DFT results

## GdK7O5 (space group P1)
DFT-r2SCAN results
density: 3.03 g/cm³
energy above competing phases: 32 meV/atom
cohesive energy: 3.53 eV/atom

## Al3Rh (space group P63/mmc)
DFT-r2SCAN results
density: 5.03 g/cm³
energy above competing phases: 3 meV/atom
cohesive energy: 4.75 eV/atom
states at Fermi level: 0.17 per eV per atom